[rev-vdW-DF2] AlN(10-10), with one NH2 on each top Al and one H on each top N, band of the bend of NH bonded to three Al (the higher in wavenumber of 2 such; one mode per cell) at the reacting site before the step N-H* + MoO2Cl2 → N-MoO2Cl* + HCl, 0.9 nm² cell: wave number (harmonic) = 993 cm-1
[rev-vdW-DF2] hydroxylated m-HfO2(-111) surface (OH coverage: 2.3 nm⁻² terminal, 2.3 nm⁻² bridging), band of the Hf-Cl stretch of Cl bonded to Hf (one mode per cell) at the reacting site before the step (O)2HfCl2* + H2O → (O)2HfCl(OH)* + HCl (earlier: HfCl4 binds at O-H and loses Cl as HCl, then the grafted group loses Cl as HCl to another O-H), 1.3 nm² per periodic cell (remark: such values missed their lab check in r2SCAN+rVV10): wave number (harmonic) = 363 cm-1
[PBEsol] α-cristobalite SiO2(101) surface with 4.9 single silanol groups per nm², band of the bend of CH bonded to two C and Ru (mixed with the C-C stretch of CH bonded to two C and Ru; umbrella of CH3 bonded to C; the highest in wavenumber of 5 such; 2 modes per cell) at the reacting site after the step O-H* + Ru(EtCp)(dmpd) → O-Ru(EtCp)* + Hdmpd (dmpd = 2,4-dimethylpentadienyl), 1.6 nm² per periodic cell (remark: such values missed their lab check in r2SCAN+rVV10; the product may have lower forms): intensity-weighted average harmonic wavenumber = 1369 cm-1
[PBEsol] otherwise H-terminated Si(110), band of the wag of H bonded to two Si (one mode per cell) at the reacting site after the step Si2H5* → SiH* + SiH4(g) (at two bonded surface atoms (Si-Si2H5 and Si-H)), 1.3 nm² per periodic cell (remark: the product may have lower forms): wave number (harmonic) = 677 cm-1
[PBEsol] a-Si3N4 with 4.3 NH2 sites/nm² and 4.3 NH sites/nm², band of the Si-N stretch of NH2 bonded to Si (mixed with the motion of the slab's own bonds; wag of NH2 bonded to Si; 6 modes per cell), 1.2 nm² per periodic cell (remark: such values missed their lab check in r2SCAN+rVV10; one small patch, and a learned potential made the glass): intensity-weighted average harmonic wavenumber = 790 cm-1
[r2SCAN] 4H-SiC, interstitial H atom (H_i), 4H polytype, charge +1, Cs symmetry, local vibrational mode: the highest of 3, mainly a stretch of C-H: wave number within the harmonic approximation = 2770 cm-1, harmonic frequency with the defect's H replaced by D = 2039 cm-1, harmonic wavenumber for ¹²C → ¹³C isotopic substitution at a site 1.11 Å from the H atom of the defect = 2762 cm-1
[RPBE at r²SCAN's lattice] ZnO, H–vacancy complex (H_i–V_Zn), charge -1, Cs symmetry, local vibrational mode: the 3rd highest of 5 found about its light atoms, a bend or wag of H across its bond to O (remark: further local modes may be missing): wave number within the harmonic approximation = 874 cm-1
[r²SCAN+rVV10] H-terminated Ge(100)-(2×1) (one H per dimer atom), gain peak (mostly the Ge-H stretch of GeH bonded to three Ge) in the infrared difference spectrum (after less before, reacting groups only, field normal to the surface, 20 cm-1 line width) of the step Ge-H* + Hf(NMe2)4 → Ge-Hf(NMe2)3* + HNMe2, 1.3 nm² per periodic cell (remark: the product may have lower forms): wave number (harmonic) = 2029 cm-1